formula, space group, case, method, result
aluminium nitride, -, "Al antisite on the N site (AlN), charge state 0, S = 1, approximately C_3v symmetry", PBEsol on HSE06 geometries, spin population summed over all Al atoms 1.44 electrons; spin population summed over all N atoms 0.56 electrons
α-aluminium oxide, "R-3c, #167", "vacant O site (VO), q = +1, S = 1/2, approximately C2 symmetry", PBEsol on HSE06 geometries, spin population summed over all Al atoms 0.66 electrons; spin population summed over all O atoms 0.34 electrons